DFT results

Task: estimate the r2SCAN meta-GGA result for Cu$_\text{Co}^{×}$ (next to 6 Co, 4 Cu and 2 Ni) in rhombohedral Co$_4$NiCu$_3$ (R$\bar{3}$m, #166) (32-atom cell, from the pure elements).
Answer: ΔE$_f$ 0.2 eV

Q: What does r²SCAN+SOC give for V$_\text{Hf}^{×}$ (site 4 of 5) in tetragonal Hf$_{12}$Al$_3$Sn (P4/mmm, #123) (32-atom cell, from the pure elements) (remark: doubtful: it includes the strain energy of another functional's geometry)?
A: The ΔE$_f$ is 2.4 eV.

Task: estimate the HSE06 hybrid DFT result for a neutral Li vacancy (site 2 of 6) in Li6CuB4O10 (P1) (42-atom cell, from the pure elements).
Answer: ΔE$_f$ 3.5 eV

Task: estimate the HSE06 hybrid DFT result for V$_\text{Se}^{×}$ (site 2 of 3) in monoclinic Pb$_7$S$_4$Se$_3$ (Cm, #8) (42-atom cell, from the pure elements) (remark: doubtful: it includes the strain energy of another functional's geometry).
Answer: ΔE$_f$ 2.4 eV